Calculations on the removal of one surface atom as SiCl2(g) on initially clean Si(100)-p(2×2) with buckled dimers after adsorption of 6.8 Cl atoms per nm² (1.18 nm² cell) with r2SCAN+rVV10 (remark: not checked against measurements; an upper bound) yield an energy cost of removal at the easiest site found, with any ligands abstracted from the surface of 5.60 eV.